compound & space group & system & theory & remark & specific surface energy [J m⁻²] \\
\hline
Co6Pd & R-3m & (11-20) surface, 3.8 Å film & DFT (PBEsol) & - & 2.6 \\
orthorhombic Si$_3$C$_2$Ge(100) surface & Pmn2$_1$ & 7.8 Å thick & DFT (PBEsol) & - & 1.8 \\
HgAlSCl & P3m1 & (11-20) surface, 3.6 Å film & r2SCAN meta-GGA & - & 0.2 \\
tetragonal FeIr$_2$Rh(100) surface & I4/mmm & 3.8 Å thick & r²SCAN+rVV10 & - & 3.2 \\
orthorhombic Sr$_3$Pd$_2$As$_3$(110) surface & Cmcm & 8.1 Å thick & MS1 & doubtful: it includes the strain energy of another functional's geometry & 0.9 \\
SrCaSn & F-43m & (110) surface, 10.9 Å film & HSE06 hybrid DFT & - & 0.6 \\
TiCu4 & I4/m & (100) surface, 11.6 Å film & DFT-LDA & doubtful: it includes the strain energy of another functional's geometry & 2.5 \\
tetragonal SrRuSn$_3$(100) surface & I4mm & 7.2 Å thick & r²SCAN+SOC & - & 0.8 \\
tetragonal Sc$_4$RuCo(100) surface & I422 & 15.6 Å thick & MACE-MPA-0 (machine-learned potential) & - & 1.1 \\
monoclinic RbO$_2$(010) surface & C2/c & 9.0 Å thick & HSE06 hybrid DFT & doubtful: it includes the strain energy of another functional's geometry & 0.2 \\
PdAg4Sn & C2/m & (010) surface, 6.4 Å film & MACE-MPA-0 (machine-learned potential) & - & 0.8 \\
tetragonal FeCo$_5$Ni$_2$(100) surface & I4/mmm & 5.2 Å thick & DFT (PBEsol) & - & 2.9 \\